We ran DFT-r2SCAN on the (11-22) surface of Ti5Ga3O [P63/mcm] and found that its adsorption energy of F by r2SCAN is -2.638 eV.